## Ti2N (space group P42/mnm), Ga migration by the vacancy mechanism, on Ti's site, paired with a vacancy of Ti
r2SCAN results
transition-state gallium magnetic moment: 0 Bohr magnetons
V_rel (saddle point): -0.6 Å^3
nearest gallium-nitrogen distance at the transition state: 2.08 Å